1. HfTiO4 (Pmc21): PBE0 calculated widest gap near the Fermi level 5.123 eV, calculated gap between filled and empty levels 5.123 eV; vs measured: HfTiO4 (orthorhombic, Pbcn): optical gap 3.42 eV (film, annealed, indirect allowed transition, XPS Hf:Ti 0.38:0.62, optical absorption)
2. K3RbSeS4 (R3m): DFT-PBEsol (remark: doubtful: it includes the strain energy of another functional's geometry) formation energy -0.7 eV per atom
3. In2GaAlO6 (R3), neutral In-on-Al antisite defect (In_Al), supercell of 40 atoms: DFT-PBEsol mean outward shift of the defect site's first shell of neighbours 0.162 Å, largest shift of a host atom 0.217 Å
4. Ga2SeS (P-3m1), neutral Ga-site vacancy (V_Ga) (next to 1 Ga and 3 Se), 32 atoms per supercell, pure elements as reference: SevenNet-l3i5 (machine-learned potential) (remark: doubtful: it includes the strain energy of another functional's geometry) formation energy 2.6 eV
5. Ni3Ge2 (P-6m2): PET-OMat-S (machine-learned potential) lowest optical phonon at the zone centre (negative if imaginary) 94.59 cm⁻¹
6. LiNbO3-type InFeO3: revTPSS (remark: not the ground state) density of states within about 0.4 eV of the Fermi level 0.244 states/eV per atom, spin polarisation near the Fermi level -55.90 %, largest spin moment on one atom 4.047 μB
7. Pb2SeTe (P-1), neutral Pb-site vacancy (V_Pb) (next to 2 Se and 4 Te), 24 atoms per supercell, pure elements as reference: optB88-vdW (remark: doubtful: it includes the strain energy of another functional's geometry) formation energy 1.7 eV
8. Cu3Au-type TiPt3(111), 6.8 Å thick film: DFT-PBEsol density of states within about 0.2 eV of the Fermi level 0.663 states/eV per atom
9. Bi3Sb3Se4Te5 (Cm): HSE06@PBE (remark: doubtful: the gap is so narrow that the bands may be crossed or inverted) calculated smallest direct gap 0.021 eV
10. Pt3ZnS4O2 (Amm2): DFT-PBE mean distance from S to its 3 nearest neighbours 2.341 Å
11. γ-TiCu (P4/nmm), (100) surface, 4.6 Å film: DFT-PBEsol mean distance to the nearest neighbour 2.545 Å, distance between the film's outermost nuclei 2.932 Å, shortest distance between two atoms 2.505 Å
12. Fe2PtPd(110) (Pmmm), 4.3 Å thick film: DFT-PBE calculated band gap 0.0 eV